{"formula": "orthorhombic ZnGeN2", "sg": "Pna21", "case": "(010) surface, 9.6 Å film", "xc": "LAK", "electron affinity (EA) [eV]": 4.1}